{"compound": "rock-salt SnTe", "space_group": "Fm-3m", "system": "(110) surface, 9.1 Å film", "method": "DFT (PBE)", "surface energy [J/m2]": 0.19}
{"compound": "Mg3Zn4O7", "space_group": "#160", "system": "neutral Mg_Zn center (site 4 of 4), 42-atom cell, from the pure elements", "method": "DFT (PBE)", "formation energy [eV]": -2.44}
{"compound": "InAl5N6", "space_group": "#156", "system": "neutral V_N center (site 3 of 6), 48-atom cell, from the pure elements", "method": "PET-OMat-S+D3(BJ) (machine-learned potential)", "formation energy [eV]": 4.57}
{"compound": "HfPtSe2Te2", "space_group": "#6", "system": "free-standing 2D crystal, 1 layer", "method": "DFT-LDA", "remark": "doubtful: it includes the strain energy of another functional's geometry", "formation energy [eV/atom]": -0.59}
{"compound": "beta-GaS", "space_group": "#194", "method": "PBE0@PBE", "theoretical band gap [eV]": 2.94, "experiment": "band gap = 2.5 eV"}
{"compound": "BiSbTe3", "space_group": "#11", "system": "free-standing 2D crystal, 1 layer", "method": "RPBE+D3(BJ)", "ionization energy [eV]": 5.06}
{"compound": "ZnSiSb2", "space_group": "P3m1", "system": "(11-20) surface, 6.5 Å film", "method": "DFT-LDA", "work function [eV]": 4.91}
{"compound": "CaF2", "system": "(010) film, about 7 Å thick, with H for the outermost F", "method": "DFT (PBE)", "electron affinity [eV]": 0.94}